{"formula": "hexagonal Al5Mn", "sg": "P-62m", "xc": "optB88-vdW", "volume [A^3/atom]": 14.4}
{"formula": "trigonal LiNaS4V2", "sg": "P-3m1", "xc": "r2SCAN+D3(BJ)", "heat of formation [eV/atom]": -1.37}
{"formula": "trigonal Ba3Bi4Cu2Mg2", "sg": "P-3m1", "case": "under biaxial strain of -2% in the (0001) plane", "xc": "DFT-PBEsol", "volume [A^3/atom]": 30.5}
{"formula": "orthorhombic BeGeLi2Se4", "sg": "Ama2", "xc": "MACE-MPA-0 (machine-learned potential)", "remark": "doubtful: it relaxed to a cell whose proportions differ from the given one's by over 8%", "volume [A^3/atom]": 23.7}
{"formula": "AgAlSiTe4", "sg": "I-4", "case": "+1.6% uniaxial strain along [001]", "xc": "LAK", "remark": "doubtful: the k-points may have missed a band edge, or a crossing of bands", "harmonic average of the effective mass of holes over crystal directions [m0]": 0.399}
{"formula": "triclinic FO4RbSe", "sg": "P-1", "xc": "SevenNet-l3i5 (machine-learned potential)", "heat of formation [eV/atom]": -0.86}
{"formula": "hexagonal TeO3 (tellurium trioxide)", "sg": "P6322", "xc": "TASK", "onset of the high-absorption region (α ≥ 10/μm) [eV]": 3.744, "spectral reflectance at 589 nm [%]": 13.22, "refractive index at 589 nm": 2.128, "extinction coefficient κ (λ = 589 nm)": 0.158, "refractive index at 193 nm": 2.057, "extinction coefficient κ (λ = 193 nm)": 0.423}
{"formula": "Rh5Ge", "sg": "C2/m", "xc": "DFT (r2SCAN)", "mean density of states in a window of roughly ±0.2 eV centred on E_F [states/eV per atom]": 1.101}
{"formula": "Nb2Co3Al3", "sg": "P4mm", "case": "+1.5% uniaxial strain along [110]", "xc": "AM05", "mean density of states in a window of roughly ±0.2 eV centred on E_F [states/eV per atom]": 0.718}
{"formula": "orthorhombic La2Mn4Sn4Y", "sg": "Immm", "case": "under 4 GPa pressure", "xc": "hybrid DFT (HSE06)", "remark": "not the ground state", "magnetic moment per atom [μ_B/atom]": 1.56}
{"formula": "monoclinic GeO4Si", "sg": "P21", "xc": "B1WC", "calculated E_gap [eV]": 5.64}
{"formula": "CoAg2Cu3Sn6", "sg": "P3m1", "xc": "DFT (r2SCAN)", "calculated E_gap [eV]": 0.00}